DFT results

We ran GGA-PBEsol on tetragonal Ge₂SnTiO₆ in P4/mmm, #123 and found that its E_f is -1.56 eV per atom.

When tetragonal ordered CdS₀.₅Se₀.₅ in P4/nmm, #129 is calculated with DFT-LDA (remark: doubtful: it includes the strain energy of another functional's geometry), the E_f is -0.51 eV per atom.

When tetragonal Fe₆PtAg in P4/mmm, #123 is calculated with GGA-PBEsol, the E_f is 0.16 eV per atom.

When orthorhombic KLaTi₂O₆ in Amm2, #38 is calculated with MACE-MPA-0 (machine-learned potential), the E_f is -3.20 eV per atom.

When trigonal Ti₃Nb₃C₄ in P3m1, #156 is calculated with r2SCAN meta-GGA, the E_f is -0.66 eV per atom.

When rhombohedral In₃Al₂As₄P in R3m, #160 is calculated with PBE+D3, the E_f is -0.34 eV per atom.

When rhombohedral perovskite LaAlO₃ is calculated with PBE+D3 (remark: doubtful: it includes the strain energy of another functional's geometry), the E_f is -3.33 eV per atom. In the lab, it shows a formation enthalpy of -1801.6 kJ/mol (perovskite, 298 K).

We ran r2SCAN meta-GGA on hexagonal Cd₂AsI in P6̄m2, #187 and found that its E_f is -0.27 eV per atom.

We ran GGA-PBE on SnCSi in Cm and found that its E_f is 0.42 eV per atom.

We ran BLYP on BiSb3Se2Te4 in Imm2 (remark: doubtful: it includes the strain energy of another functional's geometry) and found that its E_f is 0.13 eV per atom.

We ran SevenNet-0 (machine-learned potential) on cubic LuHgSn in F4̄3m, #216 and found that its E_f is -0.37 eV per atom.

We ran revPBE+D3(BJ) on trigonal Cd₃SSeTe in P3m1, #156 (remark: doubtful: it includes the strain energy of another functional's geometry) and found that its E_f is -0.46 eV per atom.

We ran GGA-PBE on CoAg2Cu in R3m and found that its E_f is 0.24 eV per atom.

We ran optB88-vdW on an ultrathin sheet of NbMoSe₃Te (remark: doubtful: it includes the strain energy of another functional's geometry) and found that its E_f is -0.52 eV per atom.

When In2GaAlS6 in R3 is calculated with SevenNet-0 (machine-learned potential), the E_f is -0.62 eV per atom.

We ran PBE+D3(BJ) on trigonal ScInTe₃ in P3m1, #156 and found that its E_f is -0.51 eV per atom.

We ran SevenNet-l3i5 (machine-learned potential) on tetragonal EuBi₃ in P4/mmm, #123 and found that its E_f is -0.48 eV per atom.

When rhombohedral PtNi₃Si₄ in R3, #146 is calculated with GGA-PBEsol, the E_f is -0.43 eV per atom.

We ran SevenNet-l3i5 (machine-learned potential) on LiNbSO in Imm2 and found that its E_f is -1.60 eV per atom.

We ran GGA-PBE on tetragonal TiW₂N₃ in I4/mmm, #139 and found that its E_f is -0.47 eV per atom.

When rhombohedral NaH₆TeO₆F in R3, #146 is calculated with SevenNet-0 (machine-learned potential), the E_f is -1.27 eV per atom.

We ran GGA-PBEsol on tetragonal HfZrSi₂S₈ in P422, #89 and found that its E_f is -0.99 eV per atom.

When Re2N in P63/mmc is calculated with rVV10 (remark: doubtful: it includes the strain energy of another functional's geometry), the E_f is 0.04 eV per atom. Experiment gives Re2N (phase not stated) a formation enthalpy of 1 kcal/mol (298 K).

When LuScO2Br2 in P4mm is calculated with optB88-vdW, the E_f is -3.21 eV per atom.